Simulation summary

formula  symmetry  system  method  result
BeZn₃S₄  I4̄2m  -  GGA-PBEsol  wavenumber of the lowest-lying optical phonon at the Brillouin zone centre (negative if imaginary) 97.97 1/cm; lattice thermal conductivity (κxx + κyy + κzz)/3 at 300 K 18.82 W/m-K; lattice thermal conductivity perpendicular to the c axis at 300 K 19.01 W/m-K; κph ∥ c at 300 K 18.44 W/m-K; average lattice thermal conductivity of the isotopically pure crystal at 300 K 20.06 W/m-K; one-third of the trace of the high-frequency dielectric tensor 5.928
Ba₂MgIn₃  Cm  -  PET-MAD-S 1.6 (machine-learned potential)  wavenumber of the lowest-lying optical phonon at the Brillouin zone centre (negative if imaginary) 57.93 1/cm
CuAgAl2C2O2Cl8  P1  -0.75% uniaxial strain along [010]  r²SCAN+D3(BJ)  wavenumber of the lowest-lying optical phonon at the Brillouin zone centre (negative if imaginary) 28.35 1/cm
LaAuZn  P-6m2  -  HSE  wavenumber of the lowest-lying optical phonon at the Brillouin zone centre (negative if imaginary) 89.41 1/cm
GaBF₄  I4̄2m  -  PET-MAD-S 1.6 (machine-learned potential)  wavenumber of the lowest-lying optical phonon at the Brillouin zone centre (negative if imaginary) -32.49 1/cm
Sr₂ScSbO₆  I4/m  -  r²SCAN  wavenumber of the lowest-lying optical phonon at the Brillouin zone centre (negative if imaginary) -47.42 1/cm; one-third of the trace of the high-frequency dielectric tensor 3.893; direction-averaged n(0) 1.973; refractive index difference ne − no 0.020
Ti2Pb  Cmcm  -  GGA-PBEsol  wavenumber of the lowest-lying optical phonon at the Brillouin zone centre (negative if imaginary) 64.88 1/cm
SrAc₂S₂H₄  I4/mmm  -  r²SCAN+D3(BJ)-ATM  wavenumber of the lowest-lying optical phonon at the Brillouin zone centre (negative if imaginary) 59.39 1/cm; one-third of the trace of the high-frequency dielectric tensor 5.170; direction-averaged n(0) 2.274
CoSn₂  I4/mcm  ε_[110] = +3%, uniaxial  r²SCAN  wavenumber of the lowest-lying optical phonon at the Brillouin zone centre (negative if imaginary) 95.59 1/cm
ScCu2GaO4  P-3m1  +2.25% biaxial strain in the (0001) plane  r²SCAN  wavenumber of the lowest-lying optical phonon at the Brillouin zone centre (negative if imaginary) -32.82 1/cm
Ti₃Au  P4/mmm  cell parameters taken from Ti₃Cu  r²SCAN  wavenumber of the lowest-lying optical phonon at the Brillouin zone centre (negative if imaginary) 116.7 1/cm
Rb2Ca2AsSb  P4mm  -  PET-MAD-S 1.6 (machine-learned potential)  wavenumber of the lowest-lying optical phonon at the Brillouin zone centre (negative if imaginary) 45.14 1/cm